Calculated properties

Q: What does HSE06 give for a carbon substitutional complexed with a gold substitutional in c-Si (charge 0, spin 1/2, about Cs symmetry, nucleus: Si with 3 Si at 2.34 to 2.40 Å and 1 Au at 2.47 Å, 3.75 Å from the atom with the most spin, mean of 2 alike) (remark: the isotropic part lacks core polarization)?
A: The principal ²⁹Si hyperfine value (smallest in size) is -22.5 MHz, the principal ²⁹Si hyperfine value (middle in size) is -24.3 MHz and the principal ²⁹Si hyperfine value (largest in size) is -44.7 MHz.